Simulation summary

At the r2SCAN meta-GGA level, Mo₂Co₄PtGeSi₄ (#107) shows a magnetic moment of 0.3 μB per atom.
According to HSE06 hybrid DFT, K₂NaLaF₆ (#87) (remark: doubtful: it includes the strain energy of another functional's geometry) has a formation energy of -3.4 eV per atom.
According to r2SCAN meta-GGA, CoZn₆Pd (#123) (at 10 GPa) has a volume of 12 Å³ per atom.
According to rVV10, Sn₃MgO₄ (#38) has an electron effective mass of 0.34 electron masses.
At the r2SCAN meta-GGA level, ordered Cd₀.₃₇₅Zn₀.₆₂₅Te (#160) shows a lattice constant a of 4.431 Å, a lattice constant c of 87.50 Å, a density of 5.642 g/cm³ and a mean distance to the nearest neighbour of 2.687 Å.
At the PET-OMAD-S (machine-learned potential) level, SrLaAgSe₃ (#12) (+1.5% biaxial strain in the (010) plane) shows a volume of 28 Å³ per atom.
According to r2SCAN meta-GGA, Sr₃Ga₃Ge₂TaO₁₄ (#150) has a computed band gap of 4.3 eV.
According to rev-vdW-DF2, SnMoS₄ (#51) (+1.6% biaxial strain in the (010) plane) has a longest distance from S to its first shell of neighbours of 2.731 Å and a strain normal to the (010) plane of -0.751 %.
According to SevenNet-0 (machine-learned potential), YbPd₂Pt (#123) (+1.6% biaxial strain in the (001) plane) has a volume of 17 Å³ per atom.
At the MACE-MPA-0 (machine-learned potential) level, Zn₆Te₅O (#23) shows a shear modulus (Hill average) of 22.75 GPa, a Young's modulus (Hill average) of 59.91 GPa, a Poisson's ratio (Hill average) of 0.317, a longitudinal speed of sound in a polycrystal of 3.700 km/s, a transverse speed of sound in a polycrystal of 1.917 km/s and an elastic Debye temperature of 223.4 K.
At the DFT (PBEsol) level, Cu₂NiMoO₆ (#146) (on the lattice of Mn2NiMoO6) (remark: doubtful) shows a largest spin moment on one atom of 1.470 μB.
At the HSE06 hybrid DFT level, Ca₅Cd₄Sn (#123) (on the lattice of Ca5In4Sn) shows a computed band gap of 0.0 eV.